We ran HSE12+SOC on the (100) facet of Au2CaSi2 in No. 139 (12.9 Å film) and found that its density of states within about 0.2 eV of the Fermi energy is 0.310 states/eV per atom.
We ran DFT (LDA) on the (100) facet of In3TiZr4 in No. 139 (8.7 Å film) and found that its density of states within about 0.2 eV of the Fermi energy is 1.147 states/eV per atom.
We ran DFT (LDA) on a (001) slab of Co6FeNi2 (about 10 Å thick (on the ordered crystal's own axes), with Mn for the outermost Co) and found that its density of states within about 0.2 eV of the Fermi energy is 1.455 states/eV per atom, its DOS spin polarization near E_F is -28.97 % and its maximum atom-resolved spin moment is 3.316 Bohr magnetons.
When the (11-20) facet of AgCu4Pt2 in No. 160 (4.0 Å film) is calculated with BEEF-vdW, the density of states within about 0.2 eV of the Fermi energy is 0.710 states/eV per atom.